When Mg-doped wurtzite ZnO with Mg on 33.3% of cation sites ((0001) film at -2% biaxial strain, one quasi-random Zn32Mg16O48 cell, single domain) is calculated with r2SCAN+rVV10 (remark: not checked against measurements), the elastic constant C11 is 214 GPa, the elastic constant C12 is 132 GPa, the elastic constant C13 is 116 GPa, the elastic constant C33 is 243 GPa and the elastic constant C44 is 36 GPa.
We ran DFT-HSE06 on polar orthorhombic (Pca21) HfO2 with N on 3.12% of the anion sites and F on 3.12% of the anion sites (stress-free, Hf32O60N2F2 cell, single domain, axis 1 the long one and 3 along the polarization as counted from fluorite) (remark: not checked against measurements) and found that its elastic constant C11 is 383 GPa, its elastic constant C22 is 421 GPa, its elastic constant C33 is 422 GPa, its elastic constant C23 is 136 GPa, its elastic constant C13 is 108 GPa and its elastic constant C12 is 144 GPa.